Computed values

[r2SCAN+rVV10] AgCu2SbO4 (space group C2/c): ΔHf = -0.93 eV/atom
[HSE06+D3] BiNiO2F (space group Cm): computed band-gap energy = 3.36 eV
[r2SCAN+U] Fe2O3 (space group #24): site magnetic moment (max.) = 3.96 Bohr magnetons, magnetization = 0.53 T, ferromagnetic stabilization energy relative to the lowest competing magnetic order = -275 meV per magnetic atom [experiment: Fe2O3 (cubic spinel, Fd-3m): saturation magnetisation = 0.503 T (approximate, acicular particles); Fe2O3 (α, corundum, R-3c): ordered moment = 5 μB (for Fe)]
[r2SCAN] Sr2SbF (space group #122): density = 4.52 g/cc, ΔE vs. competing phases = 247 meV per atom, cohesive energy per atom = 3.90 eV/atom
[r2SCAN] Mn2ZnSb2 (space group #38): ΔHf = 0.04 eV/atom
[r2SCAN] RhIr2S4 (space group #227): net spin moment = 0.00 Bohr magnetons per atom
[r2SCAN] Ni9Ge (space group #83): ΔHf = -0.06 eV/atom
[r2SCAN+rVV10] Ga3Nb3Sb5O17 (space group P-1), no spin: density = 6.14 g/cc, cohesive energy per atom = 5.34 eV/atom, total DOS at the Fermi energy = 0.021 per eV per atom